First-principles data

compound & space group & system & theory & remark & result & lab value \\
\hline
CaAuN & P42/mmc & - & r2SCAN meta-GGA & doubtful & energy of formation -0.5 eV/atom & - \\
TaPd & P4/nmm & +3% equibiaxial strain in (001) & r2SCAN meta-GGA & without LO-TO splitting & top optical phonon 182 cm-1 & - \\
thallium(I) nitrate & R3m & - & TASK & doubtful & mean electron mass 2.58 m_e & - \\
Be$_2$Si$_2$N$_3$Sb & C2 & - & RS-DDH & - & calculated band gap 2.5 eV & - \\
Na3TeF & Pm-3m & at 2 GPa & DFT (PBEsol) & - & volume 19 Å³/atom & - \\
Al$_5$P$_4$As & Imm2 & - & DFT (PBEsol) & - & longitudinal speed of sound in a polycrystal 7.354 km/s; transverse speed of sound in a polycrystal 4.100 km/s; elastic Debye temperature 493.2 K & - \\
CoNi$_2$Ga$_3$ & P4/mmm & at 2 GPa & SevenNet-0 (machine-learned potential) & - & lowest optical phonon at the zone centre (negative if imaginary) 97.19 cm⁻¹ & - \\
LiBaScAs$_2$ & I-4m2 & - & PBEsol on HSE06 bands with spin–orbit coupling & - & electron mobility at 300 K (mean over directions) 73.99 cm²/(V s); electron mobility at 300 K (in the basal plane) 60.94 cm²/(V s); electron mobility at 300 K (along c) 100.1 cm²/(V s); hole mobility at 300 K (mean over directions) 33.30 cm²/(V s); hole mobility at 300 K (in the basal plane) 26.47 cm²/(V s); hole mobility at 300 K (along c) 46.96 cm²/(V s) & - \\
ScInS$_2$ & R3m & -2.4% equibiaxial strain in (0001) & SG4 & - & energy relative to the unstrained cell 9.077 meV/atom; mean in-plane stress, positive in tension -2.878 GPa & - \\
W$_2$IrCu & Cmmm & - & r2SCAN meta-GGA & - & volume 14 Å³/atom & - \\
LiMg$_3$Ge$_8$ & R-3m & - & MACE-MPA-0 (machine-learned potential) & - & lowest optical phonon at the zone centre (negative if imaginary) 51.69 cm⁻¹ & - \\
BaAu$_2$Ga$_2$ & I4/mmm & - & HSE12s & - & volume 24 Å³/atom & - \\
Zn$_3$S$_2$Se & P31m & - & r2SCAN0 & - & calculated smallest direct gap 4.022 eV & - \\
Hf$_3$TaN & Pm-3m & - & r2SCAN+SOC & - & calculated band gap 0.0 eV & - \\
BaSrPtO3 & C2/m & - & DFT (PBEsol) & - & volume 16 Å³/atom & - \\
W$_5$Al & P4/mmm & - & EV93 & - & density of states within about 0.2 eV of the Fermi level 0.957 states/eV per atom & - \\
SrFeCoSi2 & I-4m2 & - & r2SCAN meta-GGA & - & energy of formation -0.3 eV/atom & - \\
DyPtSb & F-43m & - & optB86b-vdW+U & - & net moment 1.6 μB/atom & - \\
Mg$_3$MnSe$_2$Te$_2$ & R3m & - & r2SCAN meta-GGA & not the ground state & energy of formation -1.1 eV/atom & - \\
YScIn$_2$N$_4$ & C2/m & - & DD-PBE0 & - & calculated smallest direct gap 2.887 eV & - \\
ScZrZnCd & I4/mmm & - & r2SCAN meta-GGA & without LO-TO splitting & top optical phonon 249 cm-1 & - \\
L21 TaNi$_2$Al & - & cell parameters taken from TaNi$_2$Ga & DFT-LDA & - & calculated band gap 0.0 eV & unstrained TaNi2Al (Heusler, Fm-3m): band gap = 0 eV (a metal, no gap) \\
Ca2La2Ir & P4/mmm & - & DFT (PBEsol) & - & density of states within about 0.4 eV of the Fermi level 0.942 states/eV per atom; highest zone-centre vibration of the computed cell 225.6 cm⁻¹ & - \\
Fe2AlV & Cmmm & - & HSE06 hybrid DFT & - & highest zone-centre vibration of the computed cell 446.6 cm⁻¹ & - \\